Simulation summary

HSE06 on r2SCAN geometries predicts that an In atom (with a share of the trapped electrons; neighbours O at 2.13, 2.15, 2.19, 2.22 and 2.46 Å; nearest metal Ga at 2.62 Å; 3.14 Å from the defect) at interstitial H (charge -1; as a hydroxyl; nearest metals Ga at 2.4 Å, Zn at 2.5 Å, In at 2.5 Å, Zn at 3.0 Å and In at 3.0 Å) in low-density a-InGaZnO4 (ρ = 4.75 g/cm³) (remark: such values missed their lab check, which had only other elements; a learned potential made the glass; it may ionize in a larger cell; metals trap two of the electrons, and in HSE06 such forms are almost never as stable as charge +1) has a quadrupole coupling C_Q of ¹¹⁵In of -165 MHz and a field-gradient asymmetry η of 0.68.